DFT results

hexagonal La₂O₃, cobalt replacing lanthanum (Co_{La}), spin magnetic moments of 5 and 6 μB in charge states +3 and +2, respectively by DD-r²SCAN (remark: the same atoms are lower as another defect; may be a broken-symmetry spin state; the spin is unsure; such values missed their lab check) -> relaxation energy (charge +3, from the geometry of charge +2) 1.07 eV, Huang Rhys factor (charge +3, from the geometry of charge +2) 44, effective phonon energy (charge +3, along the +3/+2 configuration coordinate) 20 meV, relaxation energy (charge +2, from the geometry of charge +3) 1.22 eV, Huang Rhys factor (charge +2, from the geometry of charge +3) 46, effective phonon energy (charge +2, along the +3/+2 configuration coordinate) 22 meV
cubic In₂O₃, vacancy-magnesium pair (V_{In}–Mg_{In}), In sites: CN = 6 to O, d_avg = 2.18 Å, and CN = 6 to O, d_avg = 2.19 Å, M = 0 μB (q = -2), 1 μB (q = -3), metastable at q = -2 by DD-r²SCAN (remark: one charge is never the lowest (negative U); a lower electronic state was found; the pair isn't bound at some charges; such values missed their lab check) -> relaxation energy (charge -2, from the geometry of charge -3) 2.76 eV
wurtzite AlN (P63mc), O on N's site, net spin 1 μB at charge 0 and 0 μB at charge -1 by HSE (remark: one charge is never the lowest (negative U); such values missed their lab check) -> relaxation energy (charge 0, from the geometry of charge -1) 1.50 eV, relaxation energy (charge -1, from the geometry of charge 0) 1.30 eV
β-Si3N4 (P63/m), C on Si's site next to Ti on Si's site, net spin 1 μB at charge -1 and 0 μB at charge -2, in a metastable form at charge -1 by HISS (remark: the spin is unsure; a lower electronic state was found; such values missed their lab check) -> relaxation energy (charge -1, from the geometry of charge -2) 2.37 eV, relaxation energy (charge -2, from the geometry of charge -1) 2.41 eV
GaP, tin replacing phosphorus (Sn_{P}), spin magnetic moments of 1 and 0 μB in charge states 0 and -1, respectively by HISS (remark: such values missed their lab check) -> relaxation energy (charge 0, from the geometry of charge -1) 0.25 eV, Huang Rhys factor (charge 0, from the geometry of charge -1) 11, effective phonon energy (charge 0, along the 0/-1 configuration coordinate) 21 meV, relaxation energy (charge -1, from the geometry of charge 0) 0.32 eV, Huang Rhys factor (charge -1, from the geometry of charge 0) 12, effective phonon energy (charge -1, along the 0/-1 configuration coordinate) 26 meV
alpha-Al₂O₃, hydrogen-magnesium pair (Hᵢ–Mg_{Al}), total magnetic moment 1 μB for q = -1 and 0 μB for q = -2, metastable configuration at q = -1 by HSE (remark: one charge is never the lowest (negative U); the pair isn't bound at some charges; such values missed their lab check) -> relaxation energy (charge -1, from the geometry of charge -2) 2.50 eV, Huang Rhys factor (charge -1, from the geometry of charge -2) 43, effective phonon energy (charge -1, along the -1/-2 configuration coordinate) 53 meV, relaxation energy (charge -2, from the geometry of charge -1) 2.45 eV, Huang Rhys factor (charge -2, from the geometry of charge -1) 42, effective phonon energy (charge -2, along the -1/-2 configuration coordinate) 54 meV
quartz (SiO₂) (No. 154), tin-sulfur pair (Sn_{Si}–S_{O}), total magnetic moment 1 μB for q = +3 and 0 μB for q = +2, metastable configuration at q = +2 by r²SCAN (remark: it has rearranged away from the named sites; one charge is never the lowest (negative U); an unsure charge correction; such values missed their lab check) -> relaxation energy (charge +3, from the geometry of charge +2) 1.40 eV, Huang Rhys factor (charge +3, from the geometry of charge +2) 51, effective phonon energy (charge +3, along the +3/+2 configuration coordinate) 22 meV, relaxation energy (charge +2, from the geometry of charge +3) 1.40 eV, Huang Rhys factor (charge +2, from the geometry of charge +3) 51, effective phonon energy (charge +2, along the +3/+2 configuration coordinate) 22 meV
4H-SiC, hydrogen-silicon pair (Hᵢ–Si_{C}), at the k site of the C sublattice, magnetization 1 μB (charge state 0) and 0 μB (charge state -1), metastable geometry in charge state 0 by HISS (remark: one charge is never the lowest (negative U); such values missed their lab check) -> relaxation energy (charge 0, from the geometry of charge -1) 0.37 eV, Huang Rhys factor (charge 0, from the geometry of charge -1) 5.6, effective phonon energy (charge 0, along the 0/-1 configuration coordinate) 57 meV, relaxation energy (charge -1, from the geometry of charge 0) 0.41 eV, Huang Rhys factor (charge -1, from the geometry of charge 0) 5.9, effective phonon energy (charge -1, along the 0/-1 configuration coordinate) 63 meV
wurtzite GaN (P63mc), As on N's site next to interstitial N, net spin 1 μB at charge +2 and 0 μB at charge +1 by DD-r²SCAN (remark: it has rearranged away from the named sites; one charge is never the lowest (negative U); the pair isn't bound at some charges; such values missed their lab check) -> relaxation energy (charge +2, from the geometry of charge +1) 0.61 eV, Huang Rhys factor (charge +2, from the geometry of charge +1) 15, effective phonon energy (charge +2, along the +2/+1 configuration coordinate) 34 meV, relaxation energy (charge +1, from the geometry of charge +2) 0.66 eV, Huang Rhys factor (charge +1, from the geometry of charge +2) 16, effective phonon energy (charge +1, along the +2/+1 configuration coordinate) 35 meV
beta-Ga2O3 (C2/m), Bi on Ga's site, on the Ga site with 6 O neighbours at a mean 2.00 Å, net spin 1 μB at charge +1 and 0 μB at charge 0 by HSE (remark: such values missed their lab check) -> relaxation energy (charge +1, from the geometry of charge 0) 0.95 eV, Huang Rhys factor (charge +1, from the geometry of charge 0) 19, effective phonon energy (charge +1, along the +1/0 configuration coordinate) 41 meV, relaxation energy (charge 0, from the geometry of charge +1) 1.01 eV, Huang Rhys factor (charge 0, from the geometry of charge +1) 21, effective phonon energy (charge 0, along the +1/0 configuration coordinate) 41 meV
GaAs, hydrogen-oxygen pair (Hᵢ–O_{As}), spin magnetic moments of 0 and 1 μB in charge states +2 and +1, respectively by HSE (remark: one charge is never the lowest (negative U); such values missed their lab check) -> relaxation energy (charge +2, from the geometry of charge +1) 0.56 eV, relaxation energy (charge +1, from the geometry of charge +2) 0.53 eV
InGaZnO₄ (No. 10), hydrogen-nitrogen pair (Hᵢ–N_{O}), cation-ordered model, O sublattice site surrounded by 2 Ga + 2 Zn at 2.03 Å on average, spin moment 1 μB at charge +1 and 0 μB at charge 0, higher-energy local minimum at charge +1 by DD-r²SCAN (remark: one charge is never the lowest (negative U); the pair isn't bound at some charges; such values missed their lab check) -> relaxation energy (charge +1, from the geometry of charge 0) 1.05 eV, Huang Rhys factor (charge +1, from the geometry of charge 0) 29, effective phonon energy (charge +1, along the +1/0 configuration coordinate) 31 meV, relaxation energy (charge 0, from the geometry of charge +1) 1.66 eV, Huang Rhys factor (charge 0, from the geometry of charge +1) 41, effective phonon energy (charge 0, along the +1/0 configuration coordinate) 38 meV
ordered Hf₀.₅Zr₀.₅O₂ (No. 7), chromium replacing hafnium (Cr_{Hf}), spin magnetic moments of 2 and 3 μB in charge states 0 and -1, respectively by HSE (remark: such values missed their lab check) -> relaxation energy (charge 0, from the geometry of charge -1) 1.15 eV, Huang Rhys factor (charge 0, from the geometry of charge -1) 25, effective phonon energy (charge 0, along the 0/-1 configuration coordinate) 40 meV, relaxation energy (charge -1, from the geometry of charge 0) 1.37 eV, Huang Rhys factor (charge -1, from the geometry of charge 0) 33, effective phonon energy (charge -1, along the 0/-1 configuration coordinate) 36 meV
m-HfO₂, vacancy-sulfur pair (V_{O}–S_{O}), O sites: CN = 3 to Hf, d_avg = 2.08 Å, and CN = 3 to Hf, d_avg = 2.08 Å, M = 0 μB (q = 0), 1 μB (q = -1), metastable at q = 0 by r²SCAN (remark: one charge is never the lowest (negative U); such values missed their lab check) -> relaxation energy (charge 0, from the geometry of charge -1) 0.80 eV, Huang Rhys factor (charge 0, from the geometry of charge -1) 25, effective phonon energy (charge 0, along the 0/-1 configuration coordinate) 24 meV, effective phonon energy (charge -1, along the 0/-1 configuration coordinate) 22 meV
Si2N2O (Cmc21), O on N's site, net spin 0 μB at charge -1 and 1 μB at charge -2, in a metastable form at charge -2 by HISS (remark: one charge is never the lowest (negative U); from an extrapolated curve; such values missed their lab check) -> relaxation energy (charge -2, from the geometry of charge -1) 1.35 eV, Huang Rhys factor (charge -2, from the geometry of charge -1) 38
Si, silicon-bismuth pair (Siᵢ–Bi_{Si}), total magnetic moment 1 μB for q = +2 and 0 μB for q = +1, metastable configuration at q = +1 by HISS (remark: one charge is never the lowest (negative U); it has rearranged away from the named sites; the pair isn't bound at some charges; such values missed their lab check) -> relaxation energy (charge +2, from the geometry of charge +1) 0.32 eV, Huang Rhys factor (charge +2, from the geometry of charge +1) 16, effective phonon energy (charge +2, along the +2/+1 configuration coordinate) 20 meV, relaxation energy (charge +1, from the geometry of charge +2) 0.22 eV, Huang Rhys factor (charge +1, from the geometry of charge +2) 15, effective phonon energy (charge +1, along the +2/+1 configuration coordinate) 15 meV
ZnO, phosphorus replacing oxygen (P_{O}), total magnetic moment 0 μB for q = +5 and 1 μB for q = +4, metastable configuration at q = +5 by HISS (remark: it has rearranged away from the named sites; the same atoms are lower as another defect; one charge is never the lowest (negative U); an unsure charge correction; from an extrapolated curve; such values missed their lab check) -> relaxation energy (charge +4, from the geometry of charge +5) 1.26 eV, Huang Rhys factor (charge +4, from the geometry of charge +5) 61
HfSiO4 (I41/amd), Mn on Hf's site, net spin 4 μB at charge +1 and 3 μB at charge 0 by HISS (remark: the spin is unsure; such values missed their lab check) -> relaxation energy (charge +1, from the geometry of charge 0) 1.18 eV, Huang Rhys factor (charge +1, from the geometry of charge 0) 30, effective phonon energy (charge +1, along the +1/0 configuration coordinate) 33 meV, relaxation energy (charge 0, from the geometry of charge +1) 1.51 eV, Huang Rhys factor (charge 0, from the geometry of charge +1) 35, effective phonon energy (charge 0, along the +1/0 configuration coordinate) 38 meV
alpha-GeSe (No. 62), cadmium replacing germanium (Cd_{Ge}) by r²SCAN+rVV10 with HSE06 band edges (remark: a charge may not be stable; unreliable, as a larger cell changes the relaxation energy greatly) -> relaxation energy (hole capture at charge -1) 0.27 eV, mean phonon energy (hole capture at charge -1) 18 meV
anatase TiO₂ (No. 141), cobalt replacing titanium (Co_{Ti}), total magnetic moment 3 μB for q = +2 and 2 μB for q = +1, metastable configuration at q = +1 by HISS (remark: the same atoms are lower as another defect; the spin is unsure; such values missed their lab check) -> relaxation energy (charge +2, from the geometry of charge +1) 0.82 eV, Huang Rhys factor (charge +2, from the geometry of charge +1) 14, effective phonon energy (charge +2, along the +2/+1 configuration coordinate) 49 meV, relaxation energy (charge +1, from the geometry of charge +2) 0.90 eV, Huang Rhys factor (charge +1, from the geometry of charge +2) 15, effective phonon energy (charge +1, along the +2/+1 configuration coordinate) 51 meV
baddeleyite (ZrO₂), arsenic replacing zirconium (As_{Zr}), spin magnetic moments of 1 and 0 μB in charge states -2 and -3, respectively by DD-r²SCAN (remark: one charge is never the lowest (negative U); the same atoms are lower as another defect; a lower electronic state was found; such values missed their lab check) -> relaxation energy (charge -2, from the geometry of charge -3) 1.20 eV, Huang Rhys factor (charge -2, from the geometry of charge -3) 37, effective phonon energy (charge -2, along the -2/-3 configuration coordinate) 28 meV, relaxation energy (charge -3, from the geometry of charge -2) 1.11 eV, Huang Rhys factor (charge -3, from the geometry of charge -2) 30, effective phonon energy (charge -3, along the -2/-3 configuration coordinate) 31 meV
h-BN (No. 194), nitrogen vacancy (V_{N}), spin magnetic moments of 0 and 1 μB in charge states +1 and 0, respectively by HSE (remark: such values missed their lab check) -> relaxation energy (charge +1, from the geometry of charge 0) 0.89 eV, Huang Rhys factor (charge +1, from the geometry of charge 0) 17, effective phonon energy (charge +1, along the +1/0 configuration coordinate) 47 meV, relaxation energy (charge 0, from the geometry of charge +1) 0.56 eV, Huang Rhys factor (charge 0, from the geometry of charge +1) 11, effective phonon energy (charge 0, along the +1/0 configuration coordinate) 42 meV
MgO (Fm-3m), Ge on Mg's site, net spin 1 μB at charge +1 and 0 μB at charge 0 by HISS (remark: one charge is never the lowest (negative U); such values missed their lab check) -> relaxation energy (charge +1, from the geometry of charge 0) 1.65 eV, Huang Rhys factor (charge +1, from the geometry of charge 0) 24, effective phonon energy (charge +1, along the +1/0 configuration coordinate) 64 meV, relaxation energy (charge 0, from the geometry of charge +1) 1.83 eV, Huang Rhys factor (charge 0, from the geometry of charge +1) 26, effective phonon energy (charge 0, along the +1/0 configuration coordinate) 65 meV
Ge, carbon-bismuth pair (C_{Ge}–Bi_{Ge}), spin magnetic moments of 0 and 1 μB in charge states +1 and 0, respectively by HSE (remark: such values missed their lab check) -> relaxation energy (charge +1, from the geometry of charge 0) 0.33 eV, Huang Rhys factor (charge +1, from the geometry of charge 0) 17, effective phonon energy (charge +1, along the +1/0 configuration coordinate) 19 meV, effective phonon energy (charge 0, along the +1/0 configuration coordinate) 12 meV
CaF₂ (No. 225), lanthanum replacing calcium (La_{Ca}), total magnetic moment 1 μB for q = 0 and 0 μB for q = -1, metastable configuration at q = 0 by DD-r²SCAN (remark: such values missed their lab check) -> relaxation energy (charge 0, from the geometry of charge -1) 1.31 eV, Huang Rhys factor (charge 0, from the geometry of charge -1) 30, effective phonon energy (charge 0, along the 0/-1 configuration coordinate) 36 meV, relaxation energy (charge -1, from the geometry of charge 0) 1.30 eV, Huang Rhys factor (charge -1, from the geometry of charge 0) 30, effective phonon energy (charge -1, along the 0/-1 configuration coordinate) 36 meV
tetragonal SrTiO₃, silver replacing titanium (Ag_{Ti}), spin magnetic moments of 1 and 2 μB in charge states 0 and -1, respectively by HISS (remark: one charge is never the lowest (negative U); depends on the cell's size; may include a distortion of the host itself; such values missed their lab check) -> relaxation energy (charge 0, from the geometry of charge -1) 1.13 eV, Huang Rhys factor (charge 0, from the geometry of charge -1) 22, effective phonon energy (charge 0, along the 0/-1 configuration coordinate) 44 meV, relaxation energy (charge -1, from the geometry of charge 0) 1.29 eV, Huang Rhys factor (charge -1, from the geometry of charge 0) 24, effective phonon energy (charge -1, along the 0/-1 configuration coordinate) 48 meV